DFT results

r²SCAN+SOC run on S3SeSnV (space group P3m1) finished: magnetization M = 0.17 μB per atom
LDA run on MnCoNiCd (space group F-43m) finished: magnetization M = 1.05 μB per atom
TM run on As2CaMn2 (space group P-3m1), under biaxial strain of +3% in the (0001) plane, other dimensions fixed (remark: not the ground state) finished: magnetization M = 1.17 μB per atom
vdW-DF2 run on BiFeO3 (space group R-3c) finished: magnetization M = 0.64 μB per atom; vs experimental value: BiFeO3 (perovskite): saturation moment per atom 0.01 μB (in a saturating field, 5 K, weak ferromagnetism of canted antiferromagnet, epitaxial film, SQUID magnetometry)
rev-vdW-DF2+SOC run on MnPtNi2N (space group P4/mmm) finished: magnetization M = 0.00 μB per atom
r2SCAN run on Hf2TiMnAl3 (space group P6mm), +1% uniaxial strain along [11-20] (remark: doubtful) finished: magnetization M = 0.31 μB per atom
r²SCAN+SOC run on FeNbO4 (space group Pnc2) (remark: not the ground state) finished: magnetization M = 0.83 μB per atom
CAM-B3LYP run on NiCuC4N4 (space group Cmcm) finished: magnetization M = 0.10 μB per atom